{"formula": "dimerized Si(100) (2×1) with a monolayer of Cl, one on each dimer atom", "case": "F atom (bonded to Si of the surface; F-surface Si 1.58 Å; one of 2 alike) of reacted NF3 (split into N (on Si) and 3 × F (on Si)), areal coverage of 0.85 per square nanometer", "xc": "HSE06 ΔSCF on r2SCAN+rVV10 geometries", "remark": "other products may be lower", "core-level F 1s binding energy (from the vacuum level of the adsorbate-free surface, calibrated to one measured line) [eV]": 691.75}
{"formula": "bare, unpassivated (-111) surface of the monoclinic polymorph of HfO2", "case": "F atom (in F3Si; bonded to Si, and to Hf of the surface) of reacted SiF4 (split into F3Si (on Hf and O) and F (on Hf)), areal coverage of 0.76 per square nanometer", "xc": "HSE06 ΔSCF on r2SCAN+rVV10 geometries", "remark": "its lab check passed, but had no case like this; other products may be lower", "core-level F 1s binding energy (from the vacuum level of the adsorbate-free surface, calibrated to one measured line) [eV]": 693.00}